First-principles data

According to r2SCAN+rVV10, C6H18Cl2N2O2Zn (space group P21, no. 4) has an E(VB) − E(VB−1) of 0.00 eV. At the r2SCAN+rVV10 level, FrLiZnPo2 (space group I-4m2, no. 119) shows an E(VB) − E(VB−1) of 0.00 eV. According to r2SCAN+rVV10, FrAg3O2 (space group P-3m1, no. 164) has an E(VB) − E(VB−1) of 0.00 eV. According to r2SCAN+rVV10, Cs3NaTe2 (space group Ibam) has an E(VB) − E(VB−1) of 0.00 eV. At the r2SCAN+rVV10 level, Cs2Mg3S4 (space group Ibam, no. 72) shows an E(VB) − E(VB−1) of 0.02 eV. At the r2SCAN+rVV10 level, Cs2BiBr5 (space group Pnma, no. 62) shows an E(VB) − E(VB−1) of 0.00 eV. According to r2SCAN+rVV10, Cs2LiPS4 (space group Fddd) has an E(VB) − E(VB−1) of 0.00 eV. At the r2SCAN meta-GGA level, CaSnF6 (space group R-3, no. 148) shows an E(VB) − E(VB−1) of 0.00 eV. At the r2SCAN+rVV10 level, NaSr2SbBr8 (space group P2/m) shows an E(VB) − E(VB−1) of 0.48 eV. According to r2SCAN meta-GGA, SrLaTcN4 (space group P21/m, no. 11) has an E(VB) − E(VB−1) of 0.00 eV. At the r2SCAN+rVV10 level, C15H9NO6 (space group P-1, no. 2) shows an E(VB) − E(VB−1) of 0.00 eV. At the r2SCAN+rVV10 level, ordered In0.5Ga0.5As (space group I-42d, no. 122) shows an E(VB) − E(VB−1) of 0.00 eV. At the r2SCAN+rVV10 level, TlPrP2S7 (space group P21/c, no. 14) shows an E(VB) − E(VB−1) of 0.07 eV. According to r2SCAN meta-GGA, KSbB2O6 (space group Cc, no. 9) has an E(VB) − E(VB−1) of 0.16 eV. At the r2SCAN+rVV10 level, NaAgCaBr4 (space group Imma, no. 74) shows an E(VB) − E(VB−1) of 0.00 eV. According to r2SCAN+rVV10, La6FeBr10 (space group P41) has an E(VB) − E(VB−1) of 0.00 eV. At the r2SCAN+rVV10 level, LiTl4I5 (space group R-3m, no. 166) shows an E(VB) − E(VB−1) of 0.42 eV. At the r2SCAN+rVV10 level, C2H16B9N (space group P21) shows an E(VB) − E(VB−1) of 0.00 eV. At the r2SCAN+rVV10 level, C13H10Cl2N2PdS (space group P-1) shows an E(VB) − E(VB−1) of 0.01 eV. According to r2SCAN+rVV10, C11H11NO2 (space group P21/m, no. 11) has an E(VB) − E(VB−1) of 0.33 eV. According to r2SCAN+rVV10, C42H24N4 (space group P-1) has an E(VB) − E(VB−1) of 0.51 eV. At the r2SCAN+rVV10 level, Sr2Bi2Te5 (space group P-3m1, no. 164) shows an E(VB) − E(VB−1) of 0.61 eV. According to r2SCAN meta-GGA, Nd3Cu3Sb4 (space group I-43d, no. 220) has an E(VB) − E(VB−1) of 0.00 eV. At the r2SCAN+rVV10 level, InF (space group P63/m, no. 176) shows an E(VB) − E(VB−1) of 0.93 eV. At the r2SCAN+rVV10 level, AgCuIn2Te2Se2 (space group C2) shows an E(VB) − E(VB−1) of 0.01 eV. According to r2SCAN meta-GGA, CaO (space group P63/mmc) has an E(VB) − E(VB−1) of 0.87 eV. At the r2SCAN+rVV10 level, Cs2AgAsI6 (space group Fm-3m, no. 225) shows an E(VB) − E(VB−1) of 0.42 eV. According to r2SCAN meta-GGA, LaHfF7 (space group P21, no. 4) has an E(VB) − E(VB−1) of 0.00 eV. According to r2SCAN meta-GGA, YIrF6 (space group R-3, no. 148) has an E(VB) − E(VB−1) of 0.00 eV. According to r2SCAN+rVV10, SrCa2Bi2 (space group P-3m1, no. 164) has an E(VB) − E(VB−1) of 0.36 eV. According to r2SCAN meta-GGA, Sr7Ca2Al3O12F3 (space group P1) has an E(VB) − E(VB−1) of 0.01 eV. At the r2SCAN meta-GGA level, Ba2ZnAlF9 (space group Pnma, no. 62) shows an E(VB) − E(VB−1) of 0.00 eV.